According to LAK on r2SCAN geometries, an In atom (bonded to 4 O; to 5 O without the defect; 2.57 Å from the defect) at an O vacancy (charge +2; the missing O was bonded to 3 In and 1 Ga; nearest metals In at 1.7 Å, Ga at 2.5 Å, In at 2.5 Å, In at 2.6 Å and Zn at 3.0 Å) in low-density amorphous InGaZnO4 (5.53 g/cm³) (remark: such values missed their lab check, which had only other elements; a learned potential made the glass; includes a lasting rearrangement of the glass) has a ¹¹⁵In quadrupolar coupling constant C_Q of 224 MHz.